First-principles data

formula, case, theory, remark, result
*CHNC(CH3)NC → *CNC(CH3)NC + *H over Ru(0001), -, rev-vdW-DF2, -, "stretched C-H bond length in the TS geometry (bond breaking) 1.50 Å; ν‡ (magnitude of the imaginary frequency, fixed slab) 703 cm-1; q_Bader(ads) at the TS -1.05 e; ZPE difference between transition state and initial state -0.14 eV"
the reaction CH3CH(CH2)OH* → CH3C(CH2)OH* + H* on Cu(111), -, rev-vdW-DF2, -, "stretched C-H bond length in the TS geometry (bond breaking) 1.55 Å; ν‡ (magnitude of the imaginary frequency, fixed slab) 957 cm-1; q_Bader(ads) at the TS -0.23 e; ZPE difference between transition state and initial state -0.19 eV"
CH3CH(CH3)NC(CH3)NC(CH2)CH3(a) → CH3CH(CH3)NC(CH3)NC(CH)CH3(a) + H(a) on CoSi(100)-Co/Si, -, rev-vdW-DF2, -, "stretched C-H bond length in the TS geometry (bond breaking) 1.90 Å; ν‡ (magnitude of the imaginary frequency, fixed slab) 336 cm-1; q_Bader(ads) at the TS -1.02 e; ZPE difference between transition state and initial state -0.15 eV"
C2H5 + O → C2H4 + OH reaction with all species adsorbed on Mo(321), -, rev-vdW-DF2, -, "stretched C-H bond length in the TS geometry (bond breaking) 1.58 Å; H-O bond length in the transition state (forming bond) 1.23 Å; ν‡ (magnitude of the imaginary frequency, fixed slab) 1382 cm-1; q_Bader(ads) at the TS -1.40 e; ZPE difference between transition state and initial state -0.15 eV"
*CH2CHCCH2 → *CH2CHCCH + *H over Ir(211), -, rev-vdW-DF2, -, "stretched C-H bond length in the TS geometry (bond breaking) 1.40 Å; ν‡ (magnitude of the imaginary frequency, fixed slab) 575 cm-1; q_Bader(ads) at the TS -0.39 e; ZPE difference between transition state and initial state -0.17 eV"
the reaction CH3N(CH2)CH2CHN(C)CH3* → CH3N(C)CHCH2N(CH2)CH2* + H* on Al/Co-terminated CoAl(110), -, rev-vdW-DF2, -, "stretched C-H bond length in the TS geometry (bond breaking) 1.52 Å; ν‡ (magnitude of the imaginary frequency, fixed slab) 828 cm-1; q_Bader(ads) at the TS -1.59 e; ZPE difference between transition state and initial state -0.17 eV"
the reaction CH3CH2CH2CH3* → CH3CH2CH2CH2* + H* on Si-terminated Mo3Si(110), -, rev-vdW-DF2, "the barrier may be too low, as DFT didn't follow the whole path", "stretched C-H bond length in the TS geometry (bond breaking) 1.76 Å; ν‡ (magnitude of the imaginary frequency, fixed slab) 183 cm-1; q_Bader(ads) at the TS -0.64 e; ZPE difference between transition state and initial state -0.12 eV"
reaction Ti(N(CH3)2)4* → Ti(CH3NCH2)(N(CH3)2)3* + H* on Si-terminated C54-TiSi2(111), -, rev-vdW-DF2, "the barrier may be too low, as DFT didn't follow the whole path", "stretched C-H bond length in the TS geometry (bond breaking) 1.80 Å; ν‡ (magnitude of the imaginary frequency, fixed slab) 496 cm-1; q_Bader(ads) at the TS -0.90 e; ZPE difference between transition state and initial state -0.16 eV"
CHCHCHC(a) → CCHCHC(a) + H(a) on IrAl(110)-Al/Ir, -, rev-vdW-DF2, -, "stretched C-H bond length in the TS geometry (bond breaking) 1.49 Å; ν‡ (magnitude of the imaginary frequency, fixed slab) 727 cm-1; q_Bader(ads) at the TS -1.31 e; ZPE difference between transition state and initial state -0.14 eV"
CHCHCHCHC* → CHCCHCHC* + H* step on the Al-terminated γ-TiAl(110) slab, -, rev-vdW-DF2, the surface itself rearranges, "stretched C-H bond length in the TS geometry (bond breaking) 1.46 Å; ν‡ (magnitude of the imaginary frequency, fixed slab) 1043 cm-1; q_Bader(ads) at the TS -4.26 e; ZPE difference between transition state and initial state -0.16 eV"
reaction Cu(dmap)* → Cu(CH3N(CH3)CH2CH(CH2)O)* + H* on Al-terminated θ-CuAl2(001), dmap: 1-dimethylamino-2-propoxide, rev-vdW-DF2, -, "stretched C-H bond length in the TS geometry (bond breaking) 1.58 Å; ν‡ (magnitude of the imaginary frequency, fixed slab) 1231 cm-1; q_Bader(ads) at the TS -2.18 e; ZPE difference between transition state and initial state -0.22 eV"
"cleavage of hydrogen from surface-bound CH2NCH, with CHNCH and H both staying adsorbed, on CoSi2(111) terminated by silicon", -, rev-vdW-DF2, -, "stretched C-H bond length in the TS geometry (bond breaking) 1.64 Å; ν‡ (magnitude of the imaginary frequency, fixed slab) 529 cm-1; q_Bader(ads) at the TS -1.40 e; ZPE difference between transition state and initial state -0.16 eV"